Q: What does DD-PBE0 on HSE06 geometries give for a substitutional Ag impurity at the Zr site (AgZr) in monoclinic O2Zr (charge -2, spin 1/2, about C1 symmetry, nucleus: O with 4 Zr at 2.12 to 2.28 Å, 4.49 Å from the atom with the most spin)?
A: The isotropic ¹⁷O hyperfine coupling a is -3.91 MHz, the axial ¹⁷O hyperfine coupling b (A∥ = a + 2b) is -1.97 MHz, the quadrupole coupling eQVzz/h of ¹⁷O is -0.73 MHz and the net spin on the atom (in its Voronoi cell) is 0.011 electrons.

Task: estimate the PBEsol on HSE06 geometries result for Al on Si's site next to Ti on Hf's site in HfSiO4 in I41/amd (charge +2, spin 3/2, about C1 symmetry, nucleus: O with 1 Al at 1.81 Å and 2 Hf at 2.20 to 2.37 Å, with the most spin).
Answer: isotropic ¹⁷O hyperfine coupling a -6.19 MHz, axial ¹⁷O hyperfine coupling b (A∥ = a + 2b) -24.7 MHz, quadrupole coupling eQVzz/h of ¹⁷O -7.32 MHz and net spin on the atom (in its Voronoi cell) 0.517 electrons

Q: What does DD-PBE0 on HSE06 geometries give for a substitutional Y impurity at the Zr site (YZr) in ordered Hf0.5Zr0.5O2 in Pc, #7 (polar orthorhombic phase, Hf and Zr in alternate (001) planes, charge +1, spin 1, about C1 symmetry, nucleus: O with 2 Hf at 2.08 to 2.13 Å, 1 Zr at 2.20 Å and 1 Y at 3.04 Å, 4.61 Å from the atom with the most spin) (remark: a lower, rearranged state exists)?
A: The isotropic ¹⁷O hyperfine coupling a is -3.65 MHz, the axial ¹⁷O hyperfine coupling b (A∥ = a + 2b) is -4.29 MHz, the quadrupole coupling eQVzz/h of ¹⁷O is 0.78 MHz and the net spin on the atom (in its Voronoi cell) is 0.049 electrons.

Task: estimate the DD-PBE0 on HSE06 geometries result for the vacancy–Zn complex (VAl–ZnAl) in sapphire (Al2O3) (charge -1, spin 3/2, about C1 symmetry, nucleus: O with 4 Al at 1.86 to 2.07 Å, 2.28 Å from the atom with the most spin) (remark: the ground state is unsure).
Answer: isotropic ¹⁷O hyperfine coupling a -12.1 MHz, axial ¹⁷O hyperfine coupling b (A∥ = a + 2b) -7.62 MHz, quadrupole coupling eQVzz/h of ¹⁷O 3.29 MHz and net spin on the atom (in its Voronoi cell) 0.129 electrons

Task: estimate the HSE result for the Cu–Al complex (Cu_i–Al_Hf) in monoclinic HfO2 (charge +1, spin 1/2, about C1 symmetry, nucleus: O with 1 Cu at 1.92 Å and 3 Hf at 2.12 to 2.18 Å, 1.92 Å from the atom with the most spin).
Answer: isotropic ¹⁷O hyperfine coupling a -28.4 MHz, axial ¹⁷O hyperfine coupling b (A∥ = a + 2b) -13.8 MHz, quadrupole coupling eQVzz/h of ¹⁷O -2.68 MHz, field-gradient asymmetry η 0.57, net spin on the atom (in its Voronoi cell) 0.073 electrons and net s spin on the atom (in its PAW sphere) 0.004 electrons

Task: estimate the PBEsol on HSE06 geometries result for the Na–Al complex (Na_i–Al_Si) in alpha-quartz O2Si in P3221, #154 (charge -1, spin 1/2, about C1 symmetry, nucleus: O with 2 Si at 1.59 to 1.71 Å, 1.71 Å from the atom with the most spin) (remark: this charge is never the stable one).
Answer: isotropic ¹⁷O hyperfine coupling a -140 MHz, axial ¹⁷O hyperfine coupling b (A∥ = a + 2b) -13.2 MHz, quadrupole coupling eQVzz/h of ¹⁷O -4.12 MHz and net spin on the atom (in its Voronoi cell) 0.109 electrons

Q: What does PBEsol on HSE06 geometries give for the O–Mg complex (O_i–Mg_Si) in 4H-CSi (4H polytype, charge +1, spin 1/2, on the quasi-cubic site of Si, about C1 symmetry, nucleus: O with 1 C at 1.31 Å, 1 Si at 1.70 Å and 1 Mg at 1.99 Å, part of the defect, 2.96 Å from the atom with the most spin) (remark: rough, as it's sensitive to the k-mesh)?
A: The isotropic ¹⁷O hyperfine coupling a is -0.98 MHz and the axial ¹⁷O hyperfine coupling b (A∥ = a + 2b) is -0.62 MHz.

Q: What does DD-PBE0 on HSE06 geometries give for the Ga–Ga complex (GaGe–GaGe) in rutile GeO2 in P42/mnm, #136 (charge 0, spin 1, about Cs symmetry, nucleus: O with 3 Ge at 1.89 to 1.90 Å, 4.9 Å from the atom with the most spin, mean of 2 alike)?
A: The isotropic ¹⁷O hyperfine coupling a is -2.21 MHz, the axial ¹⁷O hyperfine coupling b (A∥ = a + 2b) is -2.88 MHz, the quadrupole coupling eQVzz/h of ¹⁷O is 7.71 MHz and the net spin on the atom (in its Voronoi cell) is 0.029 electrons.

Q: What does DD-PBE0 on HSE06 geometries give for the Al–Al complex (AlSi–AlSi) in sinoite (N2OSi2) (charge -1, spin 1/2, about C1 symmetry, nucleus: O with 2 Si at 1.62 to 1.63 Å, 2.71 Å from the atom with the most spin)?
A: The isotropic ¹⁷O hyperfine coupling a is -4.88 MHz, the axial ¹⁷O hyperfine coupling b (A∥ = a + 2b) is -4.42 MHz, the quadrupole coupling eQVzz/h of ¹⁷O is -5.31 MHz and the net spin on the atom (in its Voronoi cell) is 0.023 electrons.

Q: What does PBEsol on HSE06 geometries give for a substitutional Pd impurity at the Ti site (PdTi) in rutile (O2Ti) (charge -1, spin 1/2, about D2h symmetry, nucleus: O with 2 Ti at 1.88 to 1.97 Å and 1 Pd at 2.02 Å, 2.02 Å from the atom with the most spin, mean of 4 alike)?
A: The isotropic ¹⁷O hyperfine coupling a is -13.4 MHz, the axial ¹⁷O hyperfine coupling b (A∥ = a + 2b) is -2.31 MHz, the quadrupole coupling eQVzz/h of ¹⁷O is -5.74 MHz and the net spin on the atom (in its Voronoi cell) is 0.014 electrons.

Task: estimate the DD-PBE0 on HSE06 geometries result for a substitutional Mo impurity at the Ti site (MoTi) in tetragonal O3SrTi in I4/mcm, #140 (charge 0, spin 1, about C4h symmetry, nucleus: O with 2 Ti at 1.92 to 1.98 Å and 3 Sr at 2.75 to 2.77 Å, 4.37 Å from the atom with the most spin, mean of 8 alike) (remark: some of the distortion may be the host's own).
Answer: isotropic ¹⁷O hyperfine coupling a -0.11 MHz, axial ¹⁷O hyperfine coupling b (A∥ = a + 2b) -0.19 MHz, quadrupole coupling eQVzz/h of ¹⁷O -0.98 MHz and net spin on the atom (in its Voronoi cell) 0.003 electrons

Q: What does r2SCAN on HSE06 geometries give for a substitutional Zn impurity at the Y site (ZnY) in cubic O3Y2 (charge +1, spin 1, on the Y site with 6 O at a mean 2.28 Å, about C2 symmetry, nucleus: O with 4 Y at 2.24 to 2.38 Å, 2.8 Å from the atom with the most spin, mean of 2 alike) (remark: a lower, rearranged state exists; in a test radical the isotropic part was over 25% off the all-electron value)?
A: The isotropic ¹⁷O hyperfine coupling a is -9.20 MHz and the axial ¹⁷O hyperfine coupling b (A∥ = a + 2b) is -8.27 MHz.